{"compound": "a-In-Hf-O (In:Hf = 5:1) containing an H_i defect", "system": "EF at the CBM, referenced to ½H₂", "method": "r²SCAN", "remark": "a learned potential made the glass; the activation energy is too high, to judge by measurements on In-Ga-Zn oxides", "spread (σ) between samples of the lowest formation energy plus long-range migration barrier, charge +1 [eV]": 0.06}
{"compound": "oxygen vacancy in amorphous In–Ga–Zn–O (In:Ga:Zn = 3:1:1)", "system": "EF at the CBM, referenced to ½O₂", "method": "DD-PBE0", "remark": "a learned potential made the glass; not checked against measurements", "spread (σ) between samples of the lowest formation energy plus long-range migration barrier, charge +2 [eV]": 0.32}